Simulation summary

Task: estimate the PBEsol result for δ-AuSn (space group P63/mmc) (-1.6% biaxial strain in the (11-20) plane).
Answer: strain normal to the (11-20) plane 1.886 %

Q: What does PBEsol give for rhombohedral germanium telluride ((11-20) in-plane biaxial strain of +2%)?
A: The strain normal to the (11-20) plane is -0.822 %.

Task: estimate the PBEsol result for hcp yttrium ((11-20) in-plane biaxial strain of +0.75%).
Answer: strain normal to the (11-20) plane -0.470 %

Q: What does PBEsol give for Al2PAs (space group P3m1) ((11-20) in-plane biaxial strain of -2.4%)?
A: The strain normal to the (11-20) plane is 1.893 %.

Task: estimate the PBEsol result for AlGaN2 (space group P3m1) ((11-20) in-plane biaxial strain of +2%).
Answer: strain normal to the (11-20) plane -1.150 %

Q: What does PBEsol give for Ga2Y (space group P6/mmm) ((11-20) in-plane biaxial strain of -0.75%)?
A: The strain normal to the (11-20) plane is 0.399 %.

Q: What does PBEsol give for moissanite-6H (silicon carbide) ((11-20) in-plane biaxial strain of +2.4%)?
A: The strain normal to the (11-20) plane is -0.701 %.